Calculations on an O atom (bonded to 1 In, 1 Ga and 1 Zn; 3.92 Å from the defect) at interstitial H (charge +1; as a hydroxyl; nearest metals Ga at 2.5 Å, Ga at 2.7 Å, In at 2.8 Å, Ga at 3.3 Å and Ga at 3.9 Å) in a-InGaZnO4 (low density, 4.75 g/cc) with DFT-r2SCAN (remark: such values missed their lab check; a learned potential made the glass; includes a lasting rearrangement of the glass) yield a ¹⁷O quadrupolar coupling constant C_Q of 6.38 MHz and a quadrupole asymmetry parameter η of 0.24.